Calculations on GaPSiSe (space group #156) with PBEsol+D3(BJ) yield an atomic volume of 20.9 Å³ per atom.

With SevenNet-l3i5 (machine-learned potential), we obtain for BaSnF6 (space group #166) a heat of formation of -3.13 eV/atom.